ωB97M-V/SMD//B3LYP-D4 gives water attack on the SiN_x model cluster Si(NHSiH3)(NH2)2-NH2 in the aqueous phase with rupture of the Si–N bond (pure water, 3 explicit water molecules added, via the associative pathway) (remark: this method missed its lab check) an IM3 adduct electronic energy (vs. free reactants) of -66.6 kJ mol⁻¹, a ΔEel(separated reactants → TS4, Si–N scission) of -45.6 kJ mol⁻¹ and an Eel(product complex) − Eel(separated reactants) of -105.9 kJ mol⁻¹.

ωB97M-V/SMD//B3LYP-D4 predicts that the aqueous cleavage of the Si-O bond of Si(OSiH3)(OH)2-OSiH3 (a cluster model of SiO2) by HF with H3O⁺ (3 further explicit waters, etchant at 1 mol/L, its parts already together, associative path) (remark: this method missed its lab check) has an IM3 adduct electronic energy (vs. free reactants) of -43.8 kJ mol⁻¹, a ΔEel(separated reactants → TS4, Si–O scission) of -38.4 kJ mol⁻¹ and an Eel(product complex) − Eel(separated reactants) of -59.2 kJ mol⁻¹.

ωB97M-V/SMD//B3LYP-D4 predicts that the aqueous cleavage of the Si-N bond of Si(NHSiH3)(NH2)2-NH2 (a cluster model of silicon nitride) by acid hydrolysis with H3O⁺ (3 further explicit waters, etchant at 1 mol/L, associative path) (remark: this method missed its lab check) has an IM3 adduct electronic energy (vs. free reactants) of -162.6 kJ mol⁻¹, a ΔEel(separated reactants → TS4, Si–N scission) of -117.7 kJ mol⁻¹ and an Eel(product complex) − Eel(separated reactants) of -202.4 kJ mol⁻¹.

ωB97M-V/SMD//B3LYP-D4 predicts that the gallium silicate model compound Si(OH)3-OGa(OH)2(H2O) undergoing H3PO4-facilitated Si–O hydrolysis in water (explicit solvation by 3 further H2O, 1 mol dm⁻³ etchant, by an associative mechanism) (remark: this method missed its lab check; includes the metal's uptake of water; the metal may hold too few waters; forms with a further bridge, which can be much lower, were left out) has an IM3 adduct electronic energy (vs. free reactants) of -40.6 kJ mol⁻¹, a ΔEel(separated reactants → TS4, Si–O scission) of -28.7 kJ mol⁻¹ and an Eel(product complex) − Eel(separated reactants) of -75.6 kJ mol⁻¹.